Simulation summary

- tetragonal ZrTiIr₄Cu₂ (space group P4/mmm), under an applied pressure of 6 GPa: DFT-PBEsol density of electronic states g(E) within roughly 0.4 eV on either side of the Fermi level 0.695 states/eV per atom
- trigonal Ba₃RuFe₂S₉ (space group P3̄m1): DFT-PBEsol density of electronic states g(E) within roughly 0.4 eV on either side of the Fermi level 0.829 states/eV per atom, electron spin polarization in an energy window around EF -23.67 %, maximum site-projected spin moment 2.726 μB
- cubic ReNiSn (space group P4̄3m), under an applied pressure of 20 GPa: DFT-PBEsol density of electronic states g(E) within roughly 0.4 eV on either side of the Fermi level 0.874 states/eV per atom, maximum site-projected spin moment 0.000 μB
- trigonal RaSr₂Hg₆As₆ (space group P3̄1m), cell parameters taken from RaSr₂Cd₆As₆: DFT-PBEsol density of electronic states g(E) within roughly 0.4 eV on either side of the Fermi level 0.087 states/eV per atom
- orthorhombic FeAg₂ (space group Pnma), cell parameters taken from FePd₂: DFT-PBEsol density of electronic states g(E) within roughly 0.4 eV on either side of the Fermi level 0.650 states/eV per atom, electron spin polarization in an energy window around EF -51.55 %, maximum site-projected spin moment 2.583 μB
- LiScPdGe (space group P-43m), -1.5% biaxial strain in the (111) plane: DFT-PBEsol density of electronic states g(E) within roughly 0.4 eV on either side of the Fermi level 0.457 states/eV per atom, energy relative to the unstrained structure 3.806 meV/atom, ⟨σ∥⟩ (tension positive) -2.578 GPa
- trigonal ordered Zr₀.₂Ti₀.₈Se₂ (space group P3̄m1), under an applied pressure of 4 GPa: optB86b-vdW density of electronic states g(E) within roughly 0.4 eV on either side of the Fermi level 0.368 states/eV per atom
- rhombohedral GeSi₁₂C (space group R3m), (0001) plane strained biaxially by +1.5%: SCAN+rVV10 density of electronic states g(E) within roughly 0.4 eV on either side of the Fermi level 0.044 states/eV per atom